Compound	Symmetry	Theory	Result
Ba2AuAs	R3m	r2SCAN+rVV10	mh (∥ ab) 4.8 m_e; m*h,∥c 6.0 m_e
rhombohedral MnTl2GeCl6	R-3	r2SCAN+U+rVV10	mh (∥ ab) 1.2 m_e; m*h,∥c 1.1 m_e
rhombohedral Ga2CaAs2O7	R32	r²SCAN	mh (∥ ab) 4.5 m_e; m*h,∥c 2.9 m_e
orthorhombic PdCo2K2Se4	Fmmm	r²SCAN	hole effective mass along b 2.5 m_e; hole eff. mass (a direction) 4.0 m_e; m*h,∥c 12 m_e
orthorhombic BaLiCs2Br5	Cmc2_1	r2SCAN+rVV10	hole eff. mass (a direction) 8.8 m_e; m*h,∥c 12 m_e; hole effective mass along b 24 m_e
rhombohedral PuY3Rb4Se8	R-3m	r2SCAN+rVV10	mh (∥ ab) 8.3 m_e
orthorhombic TiZnO3	Cmc2_1	r²SCAN	m*h,∥c 1.0 m_e; hole eff. mass (a direction) 2.3 m_e; hole effective mass along b 6.7 m_e
orthorhombic PtCuSbS3	P2_12_12_1	r²SCAN	m*h,∥c 1.1 m_e; hole eff. mass (a direction) 1.1 m_e; hole effective mass along b 1.1 m_e